First-principles data

Compound; Symmetry; Theory; Result
RuIrPd; P3m1; r2SCAN meta-GGA; "L* (CIELAB colour) 89; a* value 1; CIELAB b* 1; C* 2"
Ba2NiIr; R3m; r2SCAN+rVV10; "barium 5d density of states at the Fermi energy per eV per barium atom 0.27; nickel 3d density of states at the Fermi energy per eV per nickel atom 0.27; iridium 5d density of states at the Fermi energy per eV per iridium atom 0.25"
full-Heusler Ni2TiSn; -; r2SCAN meta-GGA; "L* (CIELAB colour) 73; a* value 3; CIELAB b* -7; C* 8"
Mg5RhAu4; P4/mmm; r2SCAN meta-GGA; "G 37.9 GPa; Young modulus 101 GPa; Poisson's ratio ν 0.33; mass density 9.96 g/cm3; bulk modulus under hydrostatic loading 98.7 GPa; elastic anisotropy index Aᵁ 2.0"
Ta3Ru4Sn; Pmmm; r2SCAN meta-GGA; density of states at the Fermi level 0.76 per eV per atom
Cs3BS3; P21/c; r2SCAN+rVV10; "stiffness coefficient c11 19.2 GPa; stiffness coefficient c12 13.8 GPa; stiffness coefficient c13 11.5 GPa; stiffness coefficient c22 35.4 GPa; stiffness coefficient c23 12.3 GPa; stiffness coefficient c33 39.3 GPa"
LaMgNi2Zn2; P-3m1; r2SCAN meta-GGA; "lanthanum 5d density of states at the Fermi energy per eV per lanthanum atom 0.61; lanthanum 4f density of states at the Fermi energy per eV per lanthanum atom 0.084; nickel 3d density of states at the Fermi energy per eV per nickel atom 0.36; zinc 3d density of states at the Fermi energy per eV per zinc atom 0.007"
C13H13ClN4O6; P-1; r2SCAN+rVV10; O–Cl nearest-neighbor distance 1.44 angstrom
CeBiNpN2; I4mm; r2SCAN meta-GGA; "N 2p electron count per atom (filled states) 3.6; nitrogen 2p band centre (filled states only, Fermi level at zero) -3.31 eV"
Fr2LiCeI6; Fm-3m; r2SCAN+U; "Ce 5d electron count per atom (filled states) 1.8; Ce 4f electron count per atom (filled states) 1.2; barycentre of the filled part of the Ce 4f band referenced to the valence band edge Ev -0.10 eV; I 5p electron count per atom (filled states) 5.5; barycentre of the filled part of the I 5p band referenced to the valence band edge Ev -1.55 eV"
Ba3UVS6; R-3c; r2SCAN+rVV10; "DOS effective mass md* of the conduction band 3.5 m0; 300 K effective density of conduction-band states NC 1.6e+20 cm^-3; energy distance to the next-lowest conduction band with the same spin orientation 0.07 eV; hole effective mass 23 m0; mdh* 14 m0; effective density of states for holes at T = 300 K 1.3e+21 cm^-3"
Y5InSn2; I4/mcm; r2SCAN meta-GGA; "Y–Sn nearest-neighbor distance 3.08 angstrom; Y–In nearest-neighbor distance 3.38 angstrom"